[HSE06 on r2SCAN geometries] InGaZnO4 in the amorphous state, O atom (bonded to 1 In and 2 Ga; 3.23 Å from the defect) at an O vacancy holding one H (charge +1; as H on metal; the missing O was bonded to 2 In and 1 Zn; nearest metals In at 2.0 Å, In at 2.2 Å, Zn at 2.6 Å, Ga at 3.4 Å and Ga at 3.6 Å) (remark: such values missed their lab check; a learned potential made the glass; includes a lasting rearrangement of the glass): quadrupole coupling C_Q of ¹⁷O = 5.63 MHz
[r2SCAN+rVV10] a free-standing (001) film of 4 cation layers cut from α-PbO2-type (Pbcn) TiO2, indexed on a 4.5 × 5.5 × 4.9 Å cell, bare (remark: not checked against measurements; the k-mesh can miss a band edge): electron affinity (from the bulk band edge, mean of both faces) = 4.42 eV
[DFT-LDA] tetragonal (P42/nmc) ZrO2 with Al on 6.25% of the cation sites and compensating vacancies on 1.56% of the O sites, clamped to the polar phase's (111) plane at -1% biaxial strain, in its own lowest orientation, one quasi-random Zr30Al2O63 cell (remark: the same calculation in r2SCAN+rVV10 missed its lab check; functionals disagree widely): mean static permittivity (at fixed strain) = 36.6, static permittivity normal to the film (at fixed strain, with its fourfold axis at about 55° to the film's normal) = 40.0, lowest principal static permittivity (at fixed strain) = 20.9, middle principal static permittivity (at fixed strain) = 39.8, highest principal static permittivity (at fixed strain) = 49.1
[GGA-PBEsol] ZrO2 (polar orthorhombic, No. 29) doped with Zn and W on 3.12% and 3.12% of the cation sites respectively, σ = 0, Zr30ZnWO64 SQS (one configuration), monodomain, direction 1 = longest axis, direction 3 = +P defined from the fluorite structure (remark: not checked against measurements): piezoelectric constant e33 = -1.66 C/m², piezoelectric constant e31 = -2.07 C/m², piezoelectric constant e32 = -1.93 C/m², piezoelectric constant e15 = -0.30 C/m², piezoelectric constant e24 = 0.73 C/m²
[B3LYP-D4/C-PCM] second intermediate in the aqueous cleavage of the Si-N bond of SiH3-NHSiH3 (a cluster model of hydrogen-rich nitride or polysilazane) by F⁻, 3 further explicit waters, etchant at 1 mol/L, associative path; at this point: adduct: Si-N distance (bond to the leaving group) = 2.098 Å, Si-F distance (new bond) = 1.727 Å, angle between the new bond and the bond to the leaving group = 179 degrees
[HSE06 hybrid DFT] SiO2 on (11-20) 4H-SiC, C atom (bonded to 1 O at 1.45 Å and 3 Si at 1.86 to 1.92 Å; 2.2 Å from the defect's centre; 0.7 Å into the 4H-SiC from the interface) at a Si dangling bond (backed by three C) with added F (charge 0; 0.2 Å into the 4H-SiC from the interface) in a stack (remark: one small model of the interface): intrinsic-atomic-orbital (IAO) charge of C (ground state) = -0.61 e
[RPBE ΔSCF on r2SCAN+rVV10 geometries] O-covered Ir(111) (0.25 ML, fcc sites, 2×2), O atom (bonded to C, and to Ir of the surface) of intact adsorbed acetone, adsorbed at a surface density of 0.98 × 10¹⁴ per cm² (remark: not checked against measurements): core-level O 1s binding-energy shift (relative to O bonded to C in gaseous acetone, after adding the adsorbate-free surface's work function) = -0.41 eV
[scalar-relativistic r2SCAN] an isolated pair of neutral Hf and Os atoms, lowest electronic state found, relative to the separate atoms (remark: not checked against measurements): interaction energy (1 Å apart) = 263.0 eV
[r2SCAN+rVV10 with HSE06 band edges] 2H-MoTe2 [P63/mmc], Ru on Mo's site (remark: a lower state may be missing): lowest stable charge = -1 e
[PBEsol + Boltzmann transport with a constant mean free path] LuAu3 [Pmmn, #59], relaxed using the r2SCAN functional, a the shortest axis and b the longest (remark: the same calculation in r2SCAN missed its lab check; the mean Hall coefficient's sign depends on the scattering that is assumed): ordinary weak-field Hall coefficient at 295 K (negative if electron-like) (field along a) = -0.755 ×10⁻¹⁰ m³/C, ordinary weak-field Hall coefficient at 295 K (negative if electron-like) (field along b) = 0.435 ×10⁻¹⁰ m³/C, ordinary weak-field Hall coefficient at 295 K (negative if electron-like) (field along c) = 2.09 ×10⁻¹⁰ m³/C, ordinary weak-field Hall coefficient at 295 K (negative if electron-like) (averaged over directions) = 0.591 ×10⁻¹⁰ m³/C
[r2SCAN meta-GGA] beta-Ga2O3 [C2/m], As on O's site, on the O site with 3 Ga neighbours at a mean 1.91 Å, net spin 1 μB at charge 0 and 0 μB at charge -1 (remark: one charge is never the lowest (negative U); such energies were too low in their lab check): vertical photoionization energy (electron release from charge -1) = 1.87 eV
[r2SCAN meta-GGA] ordered In0.125Al0.875N [Cm, #8], As at the N position, alloy with ordered site occupancy, 2a crystallographic site with 4 adjacent aluminum atoms, 1.94 Å away on average (remark: this charge state isn't settled): distance from the As atom to its nearest neighbour, Al (charge +2) = 2.34 Å, displacement of the As atom from the lattice site (charge +2) = 0.13 Å
[ωB97X-D3(BJ)] gaseous MoCl(PMe3)⁻, quintet, anion of: chloro(trimethylphosphine)molybdenum: Mo-Cl distance = 2.387 Å, Mo-P distance = 2.412 Å, Cl-Mo-P angle = 180 degrees
[BEEF-vdW on rev-vdW-DF2 geometries] bare Mo(110) surface, ordered monolayer of the phosphonic acid C18H39O3P (R-PO(OH)2 → RPO3H* + ½ H2, R = octadecyl), grafting density 4.09 molecules/nm², 2 per simulation cell (remark: this kind of calculation missed its lab check; such changes were mostly too negative): change in work function on coating = -1.85 eV
[TASK] V_O–2H complex near the interface of a-Al2O3 on a-In3GaZn2O8, depth in a-In3GaZn2O8 = 6.7 Å, relative to interface 2 (remark: one site in one model; the glass itself may hold the carrier; the passivant doesn't stay bonded at the defect; the defect moves or rebonds away from this site; an unsure charge correction; the same calculation in HSE06 missed its lab check): transition level above valence band of amorphous In3GaZn2O8 (+4/+2) = 1.94 eV
[GGA-PBEsol] hexagonal MoP (remark: not checked against measurements): product ρλ of resistivity and mean free path (constant mean free path, along a) = 12.4 ×10⁻¹⁶ Ω m², product ρλ of resistivity and mean free path (constant mean free path, along c) = 8.93 ×10⁻¹⁶ Ω m², product ρλ of resistivity and mean free path (constant mean free path, averaged over directions) = 11.0 ×10⁻¹⁶ Ω m²
[r2SCAN+rVV10 on rev-vdW-DF2 geometries] isolated Nb atom on a suspended pristine 1H-NbS2 monolayer (remark: not checked against measurements; noisy, as this method makes the sheet falsely magnetic): barrier to pass through the sheet from where it lands = 2.89 eV
[r2SCAN meta-GGA] antimony-doped Si3Ge (P-4m2) containing 2.5×10²⁰ cm⁻³ of substitutional Sb_Si (0.694% of that sublattice), ordered alloy, periodic array of neutral dopants, site beside 2 Si and 2 Ge, at the undoped r2SCAN lattice, site symmetry mm2, no spin-orbit coupling (remark: not checked against measurements; another form is close in energy, and other methods may prefer it): band velocity relative to the undoped band's (corrected for the array's band folding, at the Fermi surface) = 1.01, spectral weight kept by the unfolded band (at the Fermi surface) = 99 %, share of the band on Sb (at the Fermi surface) = 1.6 %, share of the band on the replaced atom before doping (at the Fermi surface) = 0.5 %
[DD-RSH-CAM] rhombohedral Bi2Te3 [R-3m], Cr on Bi's site: distance from the Cr atom to its nearest neighbour, Te (charge 0) = 2.82 Å, displacement of the Cr atom from the lattice site (charge 0) = 0.31 Å, distance from the Cr atom to its nearest neighbour, Te (charge -1) = 2.90 Å, displacement of the Cr atom from the lattice site (charge -1) = 0.20 Å
[binary-encounter-Bethe (BEB) theory on Hartree-Fock orbitals with an ωB97M-V threshold] gaseous H2SO4, name: sulfuric acid (remark: not checked against measurements): electron-impact ionization rate coefficient (Maxwellian electrons, kT = 2 eV) = 3.2e-17 m³/s, electron-impact ionization rate coefficient (Maxwellian electrons, kT = 3 eV) = 4.4e-16 m³/s, electron-impact ionization rate coefficient (Maxwellian electrons, kT = 5 eV) = 4.5e-15 m³/s, electron-impact ionization rate coefficient (Maxwellian electrons, kT = 10 eV) = 3.4e-14 m³/s
[r2SCAN meta-GGA] Si vacancy on Si-terminated fluorite CoSi2(311), bulk-terminated, minimum-surface-energy termination (remark: not checked against measurements; the vibrations may not be converged with the k-points; a lower path may exist; this ideal face wouldn't be stable in equilibrium): Vineyard attempt frequency (across [0-11]) = 3.6 THz
[rev-vdW-DF2//r2SCAN+rVV10] β-Si3N4(0001) with 6.0 × 10¹⁴ cm⁻² OH and 6.0 × 10¹⁴ cm⁻² NH, reaction O-H* + SiMe3(NMe2) → O-SiMe3* + HNMe2 (SiMe3(NMe2) = (dimethylamino)trimethylsilane), supercell area of 1.50 nm² (remark: not checked against measurements; the slab has a lower form): reaction energy (from the separated reactants to the adsorbed products) = -1.36 eV, reaction energy (from the separated reactants to the separated products) = -0.93 eV, desorption energy of the gaseous product = 0.43 eV
[scalar-relativistic Hartree-Fock] K–Os pair (neutral atoms, isolated), lowest electronic state found, relative to the separated-atom limit (remark: not checked against measurements; lacks spin-orbit coupling, which matters here): interaction energy (1.6 Å apart) = 14.03 eV, interaction energy (1.8 Å apart) = 7.441 eV, interaction energy (2 Å apart) = 4.125 eV, interaction energy (2.2 Å apart) = 2.407 eV, interaction energy (2.4 Å apart) = 1.422 eV
[PBE0-D3(BJ)//ωB97X-D3(BJ)] gaseous ZrClI, name: chloroiodozirconium (remark: not checked against measurements; a ground state's spin is unsure; probably a little low, as the bonds to iodine come out too short): anion vertical detachment energy = 1.38 eV